DFT results

Crystal; Symmetry; System; Functional; Yellowness (b*); CIE 1976 a,b chroma; Planar-surface αs [%]; T_vis (daylight, 10 nm thick film) [%]; Width of the spectral range with hyperbolic behavior [eV]; Polarization-dependent reflectance difference (633 nm) [points]
tetragonal Sr3Tl2H2; I4/mmm, #139; wavelength: 633, thickness: 10; r2SCAN+rVV10; 17; 19; 39; 48; 0.95; 0